Calculated properties

With DFT (r2SCAN), we obtain for a neutral Rh-on-Zn antisite in Ca2Rh3Zn (space group R-3m) (24-atom cell, from the pure elements) a formation energy of 0.07 eV.

Calculations on SrSc4Zn5 (space group No. 123) with hybrid DFT (HSE06) (remark: doubtful: it includes the strain energy of another functional's geometry) yield a formation energy of -0.31 eV per atom.